First-principles data

monoclinic Mn2FeO3 (P2) by r2SCAN+U => bulk elastic modulus 161 GPa
Tl4CaO3 (R-3m) by r2SCAN => bulk elastic modulus 27 GPa
Sc2TiN3 (Immm) by PBEsol => bulk elastic modulus 241 GPa
monoclinic Na10Cu5Ti4SnO20 (C2/m) by r2SCAN+U => bulk elastic modulus 111 GPa
orthorhombic K3Ni2O4 (Cmcm) by r2SCAN+U => bulk elastic modulus 48 GPa
TiVSi4 (F222) by PBEsol => bulk elastic modulus 169 GPa
monoclinic TlBiO2 (P2/c) by r2SCAN => bulk elastic modulus 19 GPa
rhombohedral GaAlF6 (R-3) by r2SCAN => bulk elastic modulus 44 GPa
pyrolusite (MnO2) by r2SCAN => bulk elastic modulus 256 GPa; vs observed: bulk modulus 260 GPa (pyrolusite, isothermal)
tetragonal K2HgGeTe4 (I-42m) by r2SCAN => bulk elastic modulus 19 GPa
MgNiSi (Pnma) by r2SCAN => bulk elastic modulus 118 GPa
hexagonal NiPdSi (P-62m) by r2SCAN => bulk elastic modulus 205 GPa
VW3 (Fm-3m) by PBEsol => bulk elastic modulus 296 GPa
ZrIBr (Cm) by r2SCAN => bulk elastic modulus 21 GPa
orthorhombic Cu3VO6 (Cmc21) by r2SCAN+U => bulk elastic modulus 59 GPa
tetragonal ScMnPd2Sb2 (P-4m2) by r2SCAN => bulk elastic modulus 104 GPa
orthorhombic Cu3SiAsSe3 (Pmn21) by r2SCAN => bulk elastic modulus 73 GPa
cubic RbKLiFeF6 (F-43m) by r2SCAN => bulk elastic modulus 52 GPa
rhombohedral GaGeSe (R-3m) by r2SCAN+D4 => bulk elastic modulus 35 GPa
cubic Ta6AuIn (F4132) by r2SCAN => bulk elastic modulus 196 GPa
rhombohedral WFe7Al12Si10 (R3) by r2SCAN => bulk elastic modulus 123 GPa
VO2F (P63/m) by r2SCAN => bulk elastic modulus 26 GPa
YFe4P12 (Im-3) by r2SCAN => bulk elastic modulus 166 GPa; vs observed: bulk modulus 144 GPa (filled skutterudite)
CsKSn2Sb2 (P3m1) by r2SCAN+rVV10 => bulk elastic modulus 25 GPa